Simulation summary

| Formula | Case | Theory | Remark | Result |
|---|---|---|---|---|
| the gas-phase reaction [InMe2(OiPr)]2 → 2 InMe2(OiPr) | - | a collision-limit estimate on ωB97M-V//PBE0-D3(BJ) | not checked against measurements | upper bound on log10(k∞/s⁻¹) at 200 °C -3.0; upper bound on log10(k∞/s⁻¹) at 300 °C 1.2; upper bound on log10(k∞/s⁻¹) at 400 °C 4.1 |
| gas-phase reaction Mn(tfac)2 → Mn(tfac) + tfac | tfac: trifluoroacetylacetonato | a collision-limit estimate on ωB97M-V//PBE0-D3(BJ) | not checked against measurements | upper bound on log10(k∞/s⁻¹) at 200 °C -30.3; upper bound on log10(k∞/s⁻¹) at 300 °C -21.4; upper bound on log10(k∞/s⁻¹) at 400 °C -15.2 |
| gas-phase reaction B(OtBu)3 → B(OtBu)2 + OtBu | - | a collision-limit estimate on PBE0-D3(BJ) | not checked against measurements | upper bound on log10(k∞/s⁻¹) at 200 °C -37.0; upper bound on log10(k∞/s⁻¹) at 300 °C -26.7; upper bound on log10(k∞/s⁻¹) at 400 °C -19.6 |
| gas-phase reaction BMe(OMe)2 → B(OMe)2 + Me | - | a collision-limit estimate on ωB97M(2)//PBE0-D3(BJ) | not checked against measurements | upper bound on log10(k∞/s⁻¹) at 200 °C -31.0; upper bound on log10(k∞/s⁻¹) at 300 °C -22.3; upper bound on log10(k∞/s⁻¹) at 400 °C -16.3 |
| gas-phase reaction WCl2(OH)4 → WCl2(OH)3 + OH | - | a collision-limit estimate on r2SCAN-D4//PBE0-D3(BJ) | not checked against measurements | upper bound on log10(k∞/s⁻¹) at 200 °C -17.5; upper bound on log10(k∞/s⁻¹) at 300 °C -11.3; upper bound on log10(k∞/s⁻¹) at 400 °C -6.9 |
| gas-phase reaction MgCl(OEt) → MgCl + OEt | - | a collision-limit estimate on ωB97M-V//PBE0-D3(BJ) | not checked against measurements | upper bound on log10(k∞/s⁻¹) at 200 °C -24.8; upper bound on log10(k∞/s⁻¹) at 300 °C -17.2; upper bound on log10(k∞/s⁻¹) at 400 °C -11.9 |
| gas-phase reaction InCpMe2 → InMe2 + Cp | - | a collision-limit estimate on r2SCAN-D4//PBE0-D3(BJ) | not checked against measurements | upper bound on log10(k∞/s⁻¹) at 200 °C -6.7; upper bound on log10(k∞/s⁻¹) at 300 °C -2.1; upper bound on log10(k∞/s⁻¹) at 400 °C 1.1 |
| gas-phase reaction TaF3(OH)2 → TaF2(OH)2 + F | - | a collision-limit estimate on ωB97M(2)//PBE0-D3(BJ) | not checked against measurements | upper bound on log10(k∞/s⁻¹) at 200 °C -47.3; upper bound on log10(k∞/s⁻¹) at 300 °C -36.0; upper bound on log10(k∞/s⁻¹) at 400 °C -28.1 |
| gas-phase reaction LaBr → La + Br | - | a collision-limit estimate on r2SCAN-D4//PBE0-D3(BJ) | not checked against measurements; a ground state's spin is unsure; spin-orbit coupling is treated only roughly | upper bound on log10(k∞/s⁻¹) at 200 °C -34.7; upper bound on log10(k∞/s⁻¹) at 300 °C -26.1; upper bound on log10(k∞/s⁻¹) at 400 °C -20.1 |
| gas-phase reaction ZnEt2(NHMe2) → ZnEt2 + HNMe2 | - | a collision-limit estimate on CCSD(T)//PBE0-D3(BJ) | not checked against measurements | upper bound on log10(k∞/s⁻¹) at 200 °C 13.0 |
| gas-phase reaction TiCl(NMe2)3 → Ti(NMe2)3 + Cl | - | a collision-limit estimate on ωB97M-V//PBE0-D3(BJ) | not checked against measurements | upper bound on log10(k∞/s⁻¹) at 200 °C -34.3; upper bound on log10(k∞/s⁻¹) at 300 °C -25.4; upper bound on log10(k∞/s⁻¹) at 400 °C -19.1 |
| gas-phase reaction TaCl4(NSi2H6) → TaCl4 + NSi2H6 | NSi2H6: disilylamido | a collision-limit estimate on ωB97M-V//PBE0-D3(BJ) | not checked against measurements | upper bound on log10(k∞/s⁻¹) at 200 °C -19.6; upper bound on log10(k∞/s⁻¹) at 300 °C -12.7; upper bound on log10(k∞/s⁻¹) at 400 °C -7.9 |
| the gas-phase reaction BBr3(NH2Me) → BBr3 + MeNH2 | - | a collision-limit estimate on r2SCAN-D4//PBE0-D3(BJ) | not checked against measurements | upper bound on log10(k∞/s⁻¹) at 200 °C 4.0; upper bound on log10(k∞/s⁻¹) at 300 °C 6.6; upper bound on log10(k∞/s⁻¹) at 400 °C 8.3 |
| gas-phase reaction Te(NiPr2)2 → Te(NiPr2) + NiPr2 | - | a collision-limit estimate on ωB97M-V//PBE0-D3(BJ) | not checked against measurements | upper bound on log10(k∞/s⁻¹) at 200 °C 2.7; upper bound on log10(k∞/s⁻¹) at 300 °C 5.8; upper bound on log10(k∞/s⁻¹) at 400 °C 8.0 |
| gas-phase reaction AsMe2(iBu) → AsMe2 + iBu | - | a collision-limit estimate on ωB97M-V//PBE0-D3(BJ) | not checked against measurements | upper bound on log10(k∞/s⁻¹) at 200 °C -9.0; upper bound on log10(k∞/s⁻¹) at 300 °C -3.9; upper bound on log10(k∞/s⁻¹) at 400 °C -0.4 |
| gas-phase reaction TaO(NMe2)3 → TaO(NMe2)2 + NMe2 | - | a collision-limit estimate on CCSD(T)//PBE0-D3(BJ) | not checked against measurements | upper bound on log10(k∞/s⁻¹) at 200 °C -22.2; upper bound on log10(k∞/s⁻¹) at 300 °C -14.9; upper bound on log10(k∞/s⁻¹) at 400 °C -9.7 |